Calculations on the Ti-Mo-Al compound TiMo2Al2 (space group P4/mbm) (-1.2% (110) biaxial strain) with PET-OMat-S (machine-learned potential) yield a volume per atom of 15.4 A^3/atom.
Calculations on the Al-Mo-Ru compound Al3MoRu2 (space group P4/mmm) with PBEsol yield a volume per atom of 13.8 A^3/atom.